First-principles data

compound; case; theory; remark; result
a free-standing (001) film of 6 cation layers cut from polar orthorhombic (Pca21) Hf0.5Zr0.5O2; polar axis c, Hf and Zr in alternate planes, at +1.5% biaxial strain, with 1 × (OH⁻ added on the positive face and H⁺ added on the negative face) per 27 Å² cell; one-shot HSE06 on r²SCAN+rVV10 orbitals and geometries; "this method missed its lab check; sensitive to the arrangement of H; the k-mesh can miss a band edge"; "ionisation energy (from the bulk band edge, polarization's positive face) 7.64 eV; ionisation energy (from the bulk band edge, polarization's negative face) 7.29 eV"
substrate-free HfO2 film with a thickness of 8 cation layers, cut parallel to the (011) plane of the polar Pca21 crystal; [001] polar axis, 1 N per 37 Å² cell replacing O on the positive side, each paired with one H⁺ added to the negative side; one-shot HSE06 on r²SCAN+rVV10 orbitals and geometries; "this method missed its lab check; sensitive to the arrangement of H; the k-mesh can miss a band edge"; "ionisation energy (from the bulk band edge, polarization's positive face) 7.21 eV; ionisation energy (from the bulk band edge, polarization's negative face) 6.92 eV"
isolated slab with 6 metal-atom layers built from bulk P21/c ZrO2 in the (001) orientation; surface peroxide formed by adding 2 O to each face of the 27 Å² cell; r²SCAN+rVV10; "not checked against measurements; the k-mesh can miss a band edge"; "ionisation energy (mean of both faces) 7.63 eV; electron affinity (mean of both faces) 4.47 eV; computed band gap (counting any surface states) 3.16 eV"
a free-standing (101) film of 6 cation layers cut from tetragonal (P42/nmc) Hf0.5Zr0.5O2; indexed on a 3.6 × 3.6 × 5.2 Å cell, Hf and Zr in alternate planes, bare, doped with 2 La for Hf and 1 O vacancy per 45 Å² cell, dopants in the middle layers; one-shot HSE06 on r²SCAN+rVV10 orbitals and geometries; "not checked against measurements; includes the doped film's leaving its phase; the k-mesh can miss a band edge"; "ionisation energy (face with the higher vacuum level) 7.71 eV; ionisation energy (face with the lower vacuum level) 7.21 eV; electron affinity (face with the higher vacuum level) 2.44 eV; electron affinity (face with the lower vacuum level) 1.94 eV; computed band gap (counting any surface states) 5.27 eV"